monoclinic Hf₇Sr₁₆GeO₃₂ (P2/m), nonmagnetic calculation by PBE0 → average volume per atom 14.9 A^3/atom